DFT results

titanium segregated at the Mo(110)∥Si-terminated 3C-SiC(111) coincidence interface, area per solute 0.84 nm², supercell with 6:5 surface cells, rotation angle 19.5°, in-plane strains in SiC of 2.3% and 0.2%
functional: DFT-r2SCAN
remark: this method missed its lab check; an idealized interface, with no sites tried inside the SiC
Rice-Wang change in the work of separation per solute atom (negative if embrittling) (solute on the Mo fracture surface): 0.06 eV
change in the work of separation per area (solute on the Mo fracture surface): 0.01 J/m²

aqueous cleavage of the Si-O bond of SiF3-OH by OH⁻, associative alternative to the lowest reaction path identified, at 1 M etchant with 3 more explicit waters
functional: LC-ωPBE-D3(BJ)/SMD//B3LYP-D4
remark: this method missed its lab check
Gibbs energy barrier at 25 °C (largest rise from the reactants or any minimum reached first): 61.1 kJ/mol

•N≡Ga2Al center near the Si3N4 interface with polar Al0.25Ga0.75N surfaces, 1.0 Å into the Al0.25Ga0.75N from interface 2, the N face, (000-1), of Al0.25Ga0.75N against Si3N4, total charge 0, reaction: N• + H2 → N-H + H
functional: RPBE
remark: one path at one site in one model; the bonds that change differ from those named; the released atom ends up bonded, not free; an end point may not be fully relaxed; more than one step, with one saddle converged; not checked against measurements
energy of the transition state relative to the neutral dangling bond alone and H2 in the gas: 1.29 eV

AlN (aluminum nitride), Vac_N-Vac_Al complex, charge state -1, total spin 1/2, point group approx. Cs
functional: PBEsol on HSE06 geometries
net spin on all the Al atoms: 0.70 electrons
net spin on all the N atoms: 0.30 electrons

TiAl [P4/mmm], free-standing 0.46 nm thick (111) film, indices of the four-atom cell, 2 atomic layers, 300 K, current along [11-2]
functional: RPBE on rescaled r2SCAN geometries
remark: not checked against measurements; a lower magnetic state may have been missed
ballistic conductance per width: 4.09 G₀/nm
ballistic conductance per cross-sectional area: 0.677 ×10¹⁵ S/m²
ratio to the bulk's ballistic conductance per area: 0.848
ratio to the bulk's conductivity (at the same constant relaxation time): 0.693
share of the ballistic conductance in the majority spin channel: 45 %

Ar + Sb system (two neutral atoms in free space), lowest of the calculated electronic states
functional: scalar-relativistic r2SCAN
energy of the next electron configuration found above the lowest (0.3 Å apart): 0.61 eV
energy of the next electron configuration found above the lowest (0.35 Å apart): 0.95 eV
energy of the next electron configuration found above the lowest (0.4 Å apart): 0.01 eV
energy of the next electron configuration found above the lowest (0.5 Å apart): 0.36 eV
energy of the next electron configuration found above the lowest (0.7 Å apart): 0.88 eV
energy of the next electron configuration found above the lowest (0.8 Å apart): 0.26 eV

step in which adsorbed NbI5 and adsorbed SiH3 react to give adsorbed NbI4 and adsorbed SiH3I on Si-terminated NbSi2(10-12)
functional: rev-vdW-DF2
remark: this method missed its lab check; only an estimate, as no saddle converged
activation barrier from the separately adsorbed reactants: 0.83 eV

low-density amorphous InGaZnO4 (5.53 g/cm³), Ga atom (bonded to 4 O at 1.83 to 1.90 Å), sample 8, generated by quenching, no defect introduced
functional: r2SCAN with semicore states
remark: such values missed their lab check; a learned potential made the glass
quadrupole coupling C_Q of ⁷¹Ga: -25.8 MHz

Si(001) 2×1 surface, H-terminated away from the reaction site, with one Ga atom immediately beneath the site, reaction Cl* + H* → HCl(g) (recombinative desorption) at the two atoms of one dimer (Si-Cl and Si-H), 2.36 nm² surface cell
functional: transition-state theory on r2SCAN+rVV10
remark: this method missed its lab check on barriers
log10 of the rate constant of crossing the barrier in s⁻¹ (400 °C): -2.9
log10 of the rate constant of crossing the barrier in s⁻¹ (600 °C): 0.8
log10 of the rate constant of crossing the barrier in s⁻¹ (800 °C): 3.2
log10 of the rate constant of crossing the barrier in s⁻¹ (1000 °C): 4.8

Mo3Si [Pm-3n], O migration by the interstitial mechanism
functional: r2SCAN+rVV10 on rescaled r2SCAN geometries
remark: not checked against measurements
migration barrier for diffusion in three dimensions (without zero-point energy): 0.87 eV
migration barrier for diffusion in three dimensions (with zero-point energy from r2SCAN): 0.84 eV

alpha-quartz silica, Vac_O-Sn_Si complex, charge -1, spin 1/2, about C1 symmetry, nucleus: O with 2 Si at 1.60 to 1.64 Å, 3.5 Å from the atom with the most spin
functional: DFT-HSE06
net p spin on the atom (in its PAW sphere): 0.007 electrons

interstitial C near the interface of SiO2 on the polar faces of 4H-SiC, 2.2 Å into the amorphous SiO2 from interface 2, the C face, (000-1), of 4H-SiC against SiO2, bonded to 2 O + 1 Si at charge +2, bonded to 1 O + 2 Si at charge -2
functional: DFT-HSE06
remark: one site in one model
net spin moment (charge state +2): 0.00 μB
length of the C atom's shortest bond, to O (charge state +2): 1.263 Å
intrinsic atomic orbital (IAO) charge of the C atom (charge state +2): 0.35 e

the gas-phase dissociative electron attachment e⁻ + TiH(NHMe)3 → Ti(NHMe)3⁻ + H
functional: ωB97M-V//ωB97X-D3(BJ)
remark: not checked against measurements; a ground state's spin is unsure
thermochemical threshold energy at 0 K: 2.81 eV

splitting of surface-bound N2H4 into 2 surface-bound NH2 fragments on molybdenum(110) with a pre-existing fluorine coverage of 10.7 atoms per nm², surface cell area 1.12 nm²
functional: harmonic transition-state theory on optB88-vdW//rev-vdW-DF2
remark: the same calculation in rev-vdW-DF2 missed its lab check on clean surfaces' barriers; the layer has a lower arrangement that the search missed
log10 of the forward rate constant in s⁻¹ (200 °C): 7.2
log10 of the forward rate constant in s⁻¹ (300 °C): 8.3
log10 of the forward rate constant in s⁻¹ (400 °C): 9.1
log10 of the backward rate constant in s⁻¹ (300 °C, per site at unit coverages): -11.0

bare C54-TiSi2(001), surface Ti atom (bonded to 8 Si, and to C and Co of the adsorbate; level with the adsorbate-free surface's top heavy atom) beside reacted CoCp(CO)2 (split into C5H5Co (on Si and Ti), CO (on Ti) and CO (on Si and Ti)), coverage 0.64 per nm²
functional: PBEsol ΔSCF on r2SCAN+rVV10 geometries
remark: its lab check passed, but had no case like this; the thin slab distorts; the surface is metastable, as it has a lower form; other products may be lower
core-level Ti 2p3/2 binding-energy shift (relative to the substrate's own line): 0.28 eV

gas-phase dissociative electron attachment e⁻ + AsPhCl2 → AsCl2⁻ + Ph
functional: ωB97M-V//ωB97X-D3(BJ)
remark: not checked against measurements; a ground state's spin is unsure
thermochemical threshold energy at 0 K: 1.33 eV

the (11-26) twin boundary in WC-type TaN
functional: DFT-PBEsol
remark: not checked against measurements
grain boundary energy: 2.737 J/m²

H-passivated Si0.5Ge0.5(100)-2×1 surface with one H atom per dimer atom, band of the Si-H stretch of SiH bonded to two Ge and Si (mixed with the Si-H stretch of SiH bonded to three Ge; 2 modes per cell) at the reacting site before the step Si-H* + Hf(NMe2)4 → Si-Hf(NMe2)3* + HNMe2, cell area 1.2 nm²
functional: DFT-PBEsol
remark: not checked against measurements; one random arrangement of the alloy
infrared intensity (per cell, field normal to the surface): 45 km/mol

Al(N(CH3)2)2I adsorbed on the Al/Sc-terminated Al3Sc(111) surface
functional: RPBE//rev-vdW-DF2
remark: the same calculation in rev-vdW-DF2 missed its lab check; some starts fell apart, so it may be short-lived
adsorption energy (negative if bound): -0.58 eV
formation energy (against Al(s), CH4(g), NH3(g), HI(g) and H2(g)): 2.72 eV

Al1 Pt1 [P213], substrate-free layer, 0.98 nm thick, parallel to the (100) plane, 8-atomic-layer slab, Al/Pt termination on both sides, each cleaved 0.92 Å above the next Al/Pt layer, in-plane current along the more conductive <100> direction at 300 K
functional: PBEsol + non-self-consistent spin-orbit coupling on rescaled r2SCAN geometries
remark: not checked against measurements
ballistic conductance per width: 4.92 G₀/nm
ballistic conductance per cross-sectional area: 0.391 ×10¹⁵ S/m²
ratio to the bulk's ballistic conductance per area: 1.98
ratio to the bulk's conductivity (at the same constant relaxation time): 1.81

gaseous IrO2(OH)2⁻, anion of: dihydroxodioxoiridium
functional: ωB97M-V//ωB97X-D3(BJ)
ground-state spin multiplicity: 1

GaN in the wurtzite structure, (0001) film, in-plane biaxial strain -1%, best (lowest) unconstrained path found for reversing P in 48 f.u.
functional: r2SCAN+rVV10
remark: not checked against measurements
switching barrier: 134.7 meV per formula unit

polar Pca2₁ ZrO2 with cation-site fractions of 9.38% Y and 9.38% V, stress-free, one Zr26Y3V3O64 SQS, monodomain, 1 = long axis, 3 = polarization direction with fluorite as the nonpolar reference
functional: r2SCAN+rVV10
remark: not checked against measurements; the polar phase is strongly distorted
elastic constant C11: 254 GPa
elastic constant C22: 336 GPa
elastic constant C33: 358 GPa
elastic constant C23: 128 GPa
elastic constant C13: 83 GPa
elastic constant C12: 97 GPa

CH2CH adsorbed on Cu(111)
functional: rev-vdW-DF2
remark: this method missed its lab check
formation energy (against CH4(g) and H2(g)): 2.80 eV

amorphous-Al2O3/β-Ga2O3(-201) stack, Ga atom (bonded to 1 H at 1.74 Å and 3 O at 1.79 to 1.82 Å; bonded to the added H; 0.6 Å into the β-Ga2O3 from the interface) at an O vacancy with added H (charge +1; 1.0 Å into the β-Ga2O3 from the interface) in a stack
functional: r2SCAN ΔSCF on HSE06 geometries
remark: atoms' shifts narrowly missed their lab check; one small model of the interface; the glass has partly ordered
core-level Ga 2p binding-energy shift (relative to the mean line inside the β-Ga2O3 without the defect): 0.63 eV

splitting of chemisorbed Ru(CH3CH) into a ruthenium adatom and adsorbed CH3CH on Ru(0001)
functional: r2SCAN+rVV10//rev-vdW-DF2
remark: the same calculation in rev-vdW-DF2 missed its lab check
activation barrier from the adsorbed reactant: 0.38 eV

the reaction AlCl2I* → AlClI* + Cl* on Al/Ir-terminated IrAl(110)
functional: optB88-vdW//rev-vdW-DF2
remark: this method puts whole depositions too far uphill
reaction energy (each species adsorbed separately): 0.37 eV

m-HfO2(-111) fluorinated to 18.3 F per nm², ligand transfer F* + SiCl4 → Cl* + SiFCl3, which hands Cl to a top Hf atom (originally bonded to 5 F and 3 O), 1.31 nm² surface cell
functional: transition-state theory on rev-vdW-DF2//r2SCAN+rVV10
remark: r2SCAN+rVV10 missed its lab check on barriers; the starting site has a lower form; the surface is metastable, as it has a lower form
log10 of the rate of crossing the barrier in s⁻¹ (from the gas at 1 Torr, per free site, 150 °C): -10.1
log10 of the rate of crossing the barrier in s⁻¹ (from the gas at 1 Torr, per free site, 250 °C): -8.1
log10 of the rate of crossing the barrier in s⁻¹ (from the gas at 1 Torr, per free site, 350 °C): -6.7
log10 of the rate constant of crossing the barrier in s⁻¹ (from the adsorbed state, 150 °C): -2.7
log10 of the rate constant of crossing the barrier in s⁻¹ (from the adsorbed state, 250 °C): -0.1
log10 of the rate constant of crossing the barrier in s⁻¹ (from the adsorbed state, 350 °C): 1.7

zincblende boron arsenide, F_As
functional: r2SCAN with HSE06 band edges
highest stable charge: 1 e
lowest stable charge: -1 e

amorphous Si3N4 with 4.3 NH2 and 4.3 NH per nm², F atom (in HF, which has no bond to the surface; bonded to H; accepting an H bond from N, donating an H bond to F) of reacted NF3 (split into N2 (with N from the slab, with no bond to the surface), 2 × F (on Si) and HF (with H from the slab, with no bond to the surface)), coverage 0.86 per nm²
functional: PBEsol ΔSCF on r2SCAN+rVV10 geometries
remark: not checked against measurements; one small patch, and a learned potential made the glass; the surface is metastable, as it has a lower form; other products may be lower
core-level F 1s binding-energy shift (relative to F bonded to N in gaseous NF3): -4.55 eV

ethyl mercaptan (C2H5SH) on a bare (110)-oriented GaAs substrate, molecularly adsorbed at 0.74 per nm²
functional: ωB97M-V//r2SCAN+rVV10
remark: the same calculation in r2SCAN+rVV10 missed its lab check
adsorption energy (negative if bound): -1.00 eV

the reaction 29/4 Ni2Si(s) + NiCp(NO)(g) → 1/2 Ni31Si12(s) + 1/4 Si3N4(s) + 1/2 SiO2(s) + 15/4 C(s) + 5/4 CH4(g)
functional: r2SCAN+rVV10//rev-vdW-DF2
remark: this method missed its lab check, putting depositions too far uphill
electronic reaction energy: -7.96 eV
reaction free energy with each gas at 1 bar (200 °C): -7.74 eV
reaction free energy with each gas at 1 bar (300 °C): -7.69 eV
reaction free energy with each gas at 1 bar (400 °C): -7.63 eV